| compound | case | functional | remark | result |
|---|---|---|---|---|
| Lu,Nb-codoped polar orthorhombic HfO2 (Pca2₁) with 6.25% Lu and 6.25% Nb on the cation sites | unstressed, one Hf28Lu2Nb2O64 SQS, uniform polarization inversion, polar → tetragonal → reversed polar | DFT-LDA | not checked against measurements | barrier height for polarization switching 66.7 meV per formula unit; relative energy of the reversed state (initial state = 0, dopants not redistributed) -2.2 meV per formula unit; spontaneous polarisation along c, taken as half the switched charge 57.1 μC/cm² |
| wz-Al0.67Sc0.33N with a cation-site Y concentration of 8.33% | (0001) film under -2% biaxial strain, one quasirandom Al28Sc16Y4N48 supercell, lowest of the unconstrained polarization-reversal paths found, 48 f.u. reversed | GGA-PBEsol | not checked against measurements | barrier height for polarization switching 70.2 meV per formula unit |
| Pca2₁ HfO2 with 6.25% Sn on the cation sites | 0 GPa, one Hf30Sn2O64 quasirandom supercell, lowest of the unconstrained ferroelectric switching paths found, 32 formula units | r²SCAN | not checked against measurements | barrier height for polarization switching 65.7 meV per formula unit |
| Cr-doped polar orthorhombic ZrO2 (Pca2₁) with Cr on 6.25% of cation sites and charge-compensating vacancies on 1.56% of O sites | 0 GPa, one Zr30Cr2O63 quasirandom supercell, lowest of the unconstrained ferroelectric switching paths found, 32 formula units | r²SCAN | not checked against measurements; the saddle is unconfirmed | barrier height for polarization switching 26.2 meV per formula unit |